Calculated properties

formula	case	functional	remark	removal energy (at the easiest site found, with any ligands taken from the surface) [eV]
monolayer Cl-terminated Si(111) (one Cl per top Si atom) after uptake of a further 3.5 Cl atoms per nm²	removal of one surface atom as SiCl2(g), cell area 1.15 nm²	HSE06//r2SCAN+rVV10	not checked against measurements; a rebuilt layer, which a real surface needn't reach; an upper bound	1.39
initially clean NiAl(110) after adsorption of 8.7 I atoms per nm²	removal of one surface atom as NiI2(g), cell area 0.92 nm²	r2SCAN+rVV10	not checked against measurements; a rebuilt layer, which a real surface needn't reach; an upper bound	3.60
initially clean Cu(110) after adsorption of 1.4 Br atoms per nm²	removal of one surface atom as CuBr(g), cell area 0.72 nm²	rev-vdW-DF2//r2SCAN+rVV10	not checked against measurements; an upper bound	3.75
initially clean Al(111) after adsorption of 14.5 F atoms per nm²	removal of one surface atom as AlF3(g), cell area 0.83 nm²	r2SCAN+rVV10	not checked against measurements; a rebuilt layer, which a real surface needn't reach; an upper bound	2.73
α-cristobalite SiO2(101) with 4.9 F per nm², after adsorbing 1.2 HF per nm²	removal of one surface atom as SiF4(g), 1.63 nm² cell	rev-vdW-DF2//r2SCAN+rVV10	not checked against measurements; a rebuilt layer, which a real surface needn't reach; an upper bound	2.30
rearranged bare monoclinic HfO2(001) after adsorption of 5.7 HBr/nm²	removal of one surface atom as HfBr4(g), cell area 1.05 nm²	RPBE//r2SCAN+rVV10	not checked against measurements; a rebuilt layer, which a real surface needn't reach; an upper bound	1.02
rearranged form of fluorinated rutile TiO2(110), with terminal F and bridging F, after replacing 5.2 O per nm² by 2 F each	removal of one surface atom as TiF4(g), cell area 1.15 nm²	rev-vdW-DF2//r2SCAN+rVV10	not checked against measurements; a rebuilt layer, which a real surface needn't reach; an upper bound; sensitive to the slab's thickness	0.43
initially bare β-Si3N4(10-10), after replacing 3.0 N per nm² by 3 F each	removal of one surface atom as SiF4(g), 1.32 nm² cell	r2SCAN+rVV10	not checked against measurements; a rebuilt layer, which a real surface needn't reach; an upper bound	6.34